Calculated properties

the transition state of the gas-phase protolysis MoBr4 + HN(CH3)2 → Mo(N(CH3)2)Br3 + HBr, triplet path | ωB97X-D3(BJ) | bond-forming H···Br distance 1.65 Å | Mayer bond order of the forming H-Br bond 0.68